Calculated properties

1. CePdIn (P-62m): r2SCAN maximum sphere-projected spin moment 0.95 μ_B
2. MgRuGe (Pnma): r2SCAN n(Ru 4d) per atom summed over filled states 7.7, band center ε_4d − E_F of occupied Ru states -2.12 eV, n(Ge 4s) per atom summed over filled states 1.5, band center ε_4s − E_F of occupied Ge states -9.21 eV, n(Ge 4p) per atom summed over filled states 3.2, band center ε_4p − E_F of occupied Ge states -3.54 eV
3. Ba2AuIn3Sn4 (P-4m2): r2SCAN density of states at the Fermi energy including spin-orbit interaction 0.32 per eV per atom
4. Mn12Zn4CN3 (P4/mmm): r2SCAN (remark: metallic, and in good metals electrons carry most of the heat) Pugh ratio (K/G) 1.51, longitudinal wave speed c_L 6.03 km s⁻¹, v_t 3.58 km s⁻¹, average sound velocity 3.96 km s⁻¹, θ_Debye 510 K, amorphous limit of the lattice thermal conductivity 1.4 W/m·K
5. KAgZnCl4 (P21/m): r2SCAN + spin-orbit coupling E_g (r2SCAN+SOC) 3.71 eV
6. Ba2ZnBi6 (C2/m): r2SCAN+rVV10 minimum Zn–Bi interatomic distance 2.83 Å, minimum Ba–Bi interatomic distance 3.63 Å
7. FrLiTe (P4/nmm): r2SCAN + spin-orbit coupling spin splitting of the valence band 0.00 meV, coefficient α of the SOC-induced valence-band spin splitting 0.00 eV Å, spin splitting Δ_CB 0.00 meV, conduction-band spin-splitting constant α 0.00 eV Å
8. CuCr5S8 (F-43m): r2SCAN + spin-orbit coupling orbital moment of Cu for a-axis magnetisation 0.014 μ_B